First-principles data

cleavage of the Si–H bond in Si(SiH3)3-H (Si cluster model) by aqueous OH⁻, explicit solvation by 2 further H2O, 1 mol dm⁻³ etchant, associative mechanism as an alternative to the lowest route found by PBE0-D3(BJ)/SMD//B3LYP-D4 (remark: this method missed its lab check) => Gibbs energy barrier at 25 °C (largest rise from the reactants or any minimum reached first) 68.4 kJ/mol
rupture of the Si-O bond of Si(OH)2-O in cyclic Si(OH)2O(SiH2O)3 by H2PO4⁻ in water, Si(OH)2O(SiH2O)3 serving as a cluster model of SiO2, microsolvated by 3 extra waters, 1 mol/L etchant, associative route by LC-ωPBE-D3(BJ)/SMD//B3LYP-D4 (remark: this method missed its lab check) => Gibbs energy barrier at 25 °C (largest rise from the reactants or any minimum reached first) 63.0 kJ/mol, log10 of the Eyring rate per bond in s⁻¹ (25 °C, 1 mol/L of etchant) 1.8
Ge–Si bond cleavage in Ge(SiH3)2(OH)-SiH3 (a cluster model of SiGe) by NH2O⁻ in aqueous solution, 1 M etchant, 3 more waters treated explicitly, direct channel with no intermediate adduct, distinct from the lowest-lying path found by PBE0-D3(BJ)/SMD//B3LYP-D4 (remark: this method missed its lab check; ωB97M-V's barriers for Ge and SiGe are far above those from measured etch rates) => Gibbs energy barrier at 25 °C (largest rise from the reactants or any minimum reached first) 91.7 kJ/mol
aqueous cleavage of the In-O bond of In(OH)2(H2O)-OZn(OH)(H2O)2 (a cluster model of an oxide of In, Ga, Zn or Sn, such as IGZO or ITO) by H2O2 (keeping its O-O bond), 1 M etchant, 3 more waters treated explicitly, bond from the metal to the incoming group forms first by r2SCAN-D4/SMD//B3LYP-D4 (remark: this method missed its lab check; the metal has fewer neighbors than in many solids, so may react far more easily than its film; the metal may hold too few waters; ωB97M-V's barriers on metals are below measured ones; forms with a further bridge, which can be much lower, were left out) => Gibbs energy barrier at 25 °C (largest rise from the reactants or any minimum reached first) 30.2 kJ/mol, log10 of the Eyring rate per bond in s⁻¹ (25 °C, 1 mol/L of etchant) 7.5